Simulation summary

L12 GaFe₃, +1.5% shear strain between [001] and [110]; PBEsol+DMFT; largest persistent d-electron local moment in the paramagnet: 1.790 Bohr magnetons; instantaneous d-shell moment (maximum over sites): 2.329 Bohr magnetons